First-principles data

r²SCAN gives the phosphorus–vacancy complex (PSi–VSi) in 4H-SiC (4H polytype, charge -3, Cs symmetry, local vibrational mode: the 3rd highest of 3 found about its light atoms, mostly of atoms other than the defect's P, in a phonon gap) (remark: its lab check passed, but had no case like this; the defect has a further local mode, which wasn't calculated) a harmonic vibrational frequency of 697 cm^-1 and a harmonic vibrational frequency with carbon-13 substituted for carbon-12 at a neighbouring site 1.85 Å from the defect's phosphorus atom of 681 cm^-1.
r2SCAN ΔSCF on r2SCAN+rVV10 geometries gives a C atom (bonded to 3 H and C; 1.9 Å above the adsorbate-free surface's top heavy atom) of intact adsorbed ZnEt2 on monoclinic HfO2(-111) fluorinated to 18.3 F atoms/nm² (0.76 nm⁻² coverage) (remark: not checked against measurements; the surface is metastable, as it has a lower form; a bond of the surface opens) a C 1s BE shift relative to C bonded to 3 H and C in isolated gas-phase DEZ of -0.53 eV, an initial-state part of the C 1s shift (relative to C bonded to 3 H and C in gaseous ZnEt2) of 0.43 eV and a ΔEFS(C 1s) relative to C bonded to 3 H and C in gaseous ZnEt2 of -0.96 eV.
DD-PBE0 on HSE06 geometries predicts that the calcium–magnesium complex (CaAl–MgAl) in α-Al2O3 (charge -1, spin 1/2, about C1 symmetry, nucleus: Mg with 6 O at 1.91 to 2.21 Å, part of the defect, 1.99 Å from the atom with the most spin) has a ²⁵Mg NQCC of 7.17 MHz and a spin density integrated over the atom's Voronoi cell of -0.005 electrons.
transition-state theory with Eckart tunneling on ωB97M-V//ωB97X-D3(BJ) gives the gas-phase proton-transfer reaction SiH2I2 + HN(CH3)2 → SiHI2N(CH3)2 + H2 (remark: this method missed its lab check on rates) a log₁₀ of the rate coefficient in cm³ molecule⁻¹ s⁻¹ at 100 °C in the high-pressure limit of -30.2, a log₁₀ of the rate coefficient in cm³ molecule⁻¹ s⁻¹ at 200 °C in the high-pressure limit of -27.1, a log₁₀ of the rate coefficient in cm³ molecule⁻¹ s⁻¹ at 300 °C in the high-pressure limit of -25.0 and a log₁₀ of the rate coefficient in cm³ molecule⁻¹ s⁻¹ at 400 °C in the high-pressure limit of -23.5.
rev-vdW-DF2 gives Al(C2H5)2(dmap) adsorbed on Al-terminated NiAl(100) (dmap: 1-dimethylamino-2-propoxide) (remark: this method missed its lab check on binding energies) a ΔG_ads (harmonic approximation, 200 °C, 10 Pa) of -0.78 eV, a ΔG_ads (harmonic approximation, 300 °C, 10 Pa) of -0.47 eV and a ΔG_ads (harmonic approximation, 400 °C, 10 Pa) of -0.16 eV.
HSE06 gives the scandium–nitrogen complex (Sc_Ga–N_i) in wurtzite GaN (μ_tot(q = +1) = 2 μB, μ_tot(q = 0) = 1 μB) (remark: such values missed their lab check) a reorganisation energy λ for q = +1, starting at the q = 0 equilibrium geometry of 0.99 eV, a Huang–Rhys factor on the q = +1 potential energy surface, starting from the q = 0 structure of 34, an effective vibrational quantum ħΩ at charge +1 along the generalized coordinate Q between charge states +1 and 0 of 26 meV, a reorganisation energy λ for q = 0, starting at the q = +1 equilibrium geometry of 1.25 eV, a Huang–Rhys factor on the q = 0 potential energy surface, starting from the q = +1 structure of 26 and an effective vibrational quantum ħΩ at charge 0 along the generalized coordinate Q between charge states +1 and 0 of 45 meV.
LAK with a full core hole on r2SCAN geometries gives an O atom (neighbours Zn at 2.01 Å (which has 4 O), Zn at 2.03 Å (5 O), In at 2.05 Å (4 O), In at 2.25 Å (4 O); 2.44 Å from the defect) at an O vacancy (charge 0; the missing O was bonded to 4 In; nearest metals In at 1.7 Å, In at 1.8 Å, In at 2.5 Å, Zn at 2.9 Å and In at 2.9 Å) in amorphous In-Zn oxide (In:Zn = 1:2) (remark: such values missed their lab check; a learned potential made the glass; includes a lasting rearrangement of the glass) an O K-edge XAS onset shift vs. the same atom in the defect-free structure of -0.42 eV and an E_centroid(with defect) − E_centroid(without defect) for the same atom's O K-edge absorption of -0.07 eV.
LDA on PBEsol geometries predicts that random substitution of iridium by tin in cubic Ir (Fm-3m, cubic) (5.8 defects per 100 lattice sites) has a N(EF) of 0.90 states/(eV atom).
transition-state theory on RPBE with PBEsol's prefactor predicts that a single Sn atom adsorbed at a close-packed step of Rh(100) (remark: the same calculation in r2SCAN+rVV10 missed its lab check on barriers) has a ledge-diffusion hop rate per path along the step bottom at 25 °C of 84000 s⁻¹, a ledge-diffusion hop rate per path along the step bottom at 100 °C of 2.7e+06 s⁻¹, a ledge-diffusion hop rate per path along the step bottom at 250 °C of 1.5e+08 s⁻¹ and a ledge-diffusion hop rate per path along the step bottom at 400 °C of 1.3e+09 s⁻¹.
r²SCAN gives the germanium–germanium complex (GeLa–GeLa) in hexagonal La2O3 (P-3m1, trigonal) (-2 charge state, on the oxygen site with 4 lanthanum neighbors between 2.37 and 2.45 Å) (remark: such values missed their lab check, which had only other elements) an initial-state La 3d BE shift vs. pristine bulk (one atom, 6.5 Å from defect center) of -0.41 eV.
B3LYP-D4/C-PCM predicts that the first transition state in the aqueous cleavage of the Si-O bond of Si(CH2CH2CF3)(CH3)2-OSiH3 (a cluster model of a silylated oxide or low-k film) by OH⁻ (3 further explicit waters, etchant at 1 mol/L, associative path; at this point: Si-O forms) has a Si–O(leaving group) distance of 1.741 Å, a magnitude of the imaginary frequency ν‡ of 111 cm^-1, a length of the forming Si–O bond of 2.448 Å and an attack angle relative to the bond to the leaving group of 178 deg.
HSE06 gives N on O's site near the interface of amorphous SiO2 on amorphous InGaZnO4 (model 2) (3.5 Å into the amorphous InGaZnO4 from interface 2) (remark: one site in one model; a metastable level; the glass itself may hold the carrier; includes a wider rearrangement of the stack; an unsure charge correction; its depth differs with its charge; this method missed its lab check) a thermodynamic charge-state transition energy (+4/+3) measured from the valence band top of amorphous InGaZnO4 of 0.80 eV.